{"formula": "unsupported w-AlN(0001) film (P6_3mc, 3 cation layers)", "case": "2×2 cell, adsorbates: OH⁻ (positive face) and H⁺ (negative face), coverage 3 per 33 Å² on each face", "xc": "r2SCAN+rVV10", "remark": "not checked against measurements", "surface stress along the cell's 6.20 Å edge (positive if tensile) [N/m]": 2.70, "surface stress perpendicular to the cell's 6.20 Å edge (positive if tensile) [N/m]": 2.17, "magnitude of the shear surface stress along the cell's 6.20 Å edge [N/m]": 0.03}